- bixbyite In2O3 (Ia-3), Br on O's site, charge +2, spin 1/2, about C1 symmetry, nucleus: In with 6 O at 2.13 to 2.28 Å, 2.28 Å from the atom with the most spin: DD-PBE0 on HSE06 geometries quadrupole coupling eQVzz/h of ¹¹⁵In 178 MHz, net spin on the atom (in its Voronoi cell) -0.005 electrons